BHF<sub>2</sub>(ads) → BHF(ads) + F(ads) on the Mo(111) surface; r²SCAN+rVV10//rev-vdW-DF2 (remark: not checked against measurements); reaction energy with each species adsorbed separately: -0.30 eV
monoclinic HfO2(001) on amorphous SiO2, O atom (bonded to 3 Hf at 2.07 to 2.10 Å; 2.8 Å from the defect's centre; 3.2 Å into the monoclinic HfO2 from the interface) at an O vacancy with added 2 H (charge 0; 1.2 Å into the monoclinic HfO2 from the interface) in a stack; r²SCAN ΔSCF on HSE06 geometries (remark: atoms' shifts narrowly missed their lab check; one small model of the interface); O 1s core-level shift relative to the mean binding energy inside the defect-free monoclinic HfO<sub>2</sub>: 0.04 eV